Crystal; Symmetry; Case; Method; Lattice constant a [Å]; Lattice constant c [Å]; Mean distance from the doped site to its 6 nearest neighbours [Å]; Change in volume per atom [%]
rutile titania; P42/mnm, tetragonal; Nb substituting for Ti, site fraction 1/8; PBE; 4.676; 2.979; 1.998; 1.821
Zn2TiO4; P4322; Sb substituting for Zn (6-fold site), 1 in 8; r2SCAN; 6.095; 8.491; 2.224; 3.924